Calculated properties

Compound & Case & Functional & Remark & Interatomic distance in the O–O bond [Å] & Highest harmonic LVM wavenumber of the defect in a rigid host [cm-1] & Average Bader charge of those O atoms [e] \\
\hline
an interstitial O2 molecule in amorphous Ga2O3 & charge -1, as a superoxide ion, with O bonded to Ga at 2.05 Å, Ga at 2.18 Å, and O bonded to Ga at 2.16 Å & r²SCAN & a learned potential made the glass & 1.320 & 1189 & -0.40 \\
interstitial molecular O$_2$ in amorphous In-Ga-Zn-O with In:Ga:Zn of 2:1:1 & charge -1, as a superoxide ion, with O bonded to In at 2.22 Å, and O bonded to In at 2.18 Å, Ga at 2.28 Å & r²SCAN & a learned potential made the glass & 1.321 & 1170 & -0.38 \\
interstitial O in amorphous In-Zn oxide (In:Zn = 1:3) & charge 0, as a peroxide ion, with O bonded to Zn at 2.08 Å, In at 2.27 Å, and O bonded to Zn at 2.02 Å, Zn at 2.02 Å, Zn at 2.05 Å & r²SCAN & a learned potential made the glass & 1.489 & 852 & -0.72 \\
an interstitial O2 molecule in amorphous In-Ga-Zn oxide (In:Ga:Zn = 1:1:4) & charge -2, as a peroxide ion, with O bonded to Zn at 1.99 Å, Zn at 2.12 Å, Zn at 2.13 Å, and O bonded to Ga at 1.98 Å, Zn at 2.43 Å, Zn at 2.43 Å & r²SCAN & a learned potential made the glass & 1.498 & 844 & -0.73 \\
interstitial molecular O$_2$ in amorphous In-Ga-Zn-O with In:Ga:Zn of 4:2:3 & charge -1, as a superoxide ion, with O bonded to Ga at 2.25 Å, In at 2.43 Å, and O bonded to In at 2.22 Å, In at 2.32 Å & r²SCAN & a learned potential made the glass & 1.335 & 1088 & -0.43 \\
interstitial molecular O$_2$ in amorphous In-Ga-Zn-O with In:Ga:Zn of 3:2:1 & charge 0, as a triplet O2 molecule, with O bonded to no metal, and O bonded to no metal & r²SCAN & a learned potential made the glass & 1.206 & 1585 & -0.04 \\
self-trapped holes (peroxide, charge state +2) in amorphous In-Ga-O (In:Ga = 3:1) & charge +2, as a peroxide ion, with O bonded to In at 2.16 Å, In at 2.22 Å, In at 2.51 Å, and O bonded to Ga at 1.97 Å, In at 2.11 Å & r²SCAN & a learned potential made the glass & 1.455 & 912 & -0.70 \\
interstitial molecular O$_2$ in amorphous In-Ga-Zn-O with In:Ga:Zn of 1:2:1 & charge 0, as a triplet O2 molecule, with O bonded to no metal, and O bonded to no metal & r²SCAN & a learned potential made the glass & 1.206 & 1576 & -0.04 \\
amorphous Ga-Zn-O (Ga:Zn = 2:1) containing one interstitial O$_2$ molecule & charge -2, as a peroxide ion, with O bonded to Ga at 1.92 Å, and O bonded to Zn at 2.00 Å, Ga at 2.05 Å & r²SCAN & a learned potential made the glass & 1.476 & 882 & -0.71 \\
hole-induced peroxide defect (self-trapped holes, net charge +2) in underdense amorphous InGaZnO$_4$ (5.24 g/cm³) & charge +2, as a peroxide ion, with O bonded to In at 2.30 Å, In at 2.59 Å, In at 2.64 Å, and O bonded to Zn at 2.03 Å, Ga at 2.19 Å, In at 2.29 Å & r²SCAN & a learned potential made the glass; the holes would rather be in the valence band & 1.505 & 806 & -0.73 \\
amorphous indium zinc oxide (In:Zn = 1:2 in atomic ratio) with interstitial oxygen & charge 0, as a peroxide ion, with O bonded to Zn at 2.00 Å, Zn at 2.07 Å, In at 2.24 Å, and O bonded to In at 2.19 Å, In at 2.51 Å & r²SCAN & a learned potential made the glass & 1.500 & 839 & -0.72 \\
amorphous In-Ga-O (In:Ga = 1:2) containing one interstitial O$_2$ molecule & charge -2, as a peroxide ion, with O bonded to Ga at 2.07 Å, Ga at 2.19 Å, and O bonded to Ga at 2.00 Å & r²SCAN & a learned potential made the glass & 1.483 & 861 & -0.71 \\